Calculated properties

A neutral Pd vacancy in Li2PdAl in F-43m (32-atom cell) was studied in GGA-PBE (remark: doubtful), where its average DOS within approximately ±0.4 eV of the Fermi level equals 0.379 states/eV per atom. Tiᵢ× in HfTiZr₂O₈ in C222, orthorhombic (pure-element reservoirs, 36-atom supercell) was studied in GGA-PBEsol, where its defect formation enthalpy ΔH_f equals 0.98 eV. defect chalcopyrite ZnIn₂Te₄ was studied in DFT-LDA, where its formation enthalpy equals -0.32 eV/atom. The (11-20) surface of NaBiSeTe in R3m (8.7 Å film) was studied in GGA-PBE, where its CBM depth below vacuum equals 3.50 eV.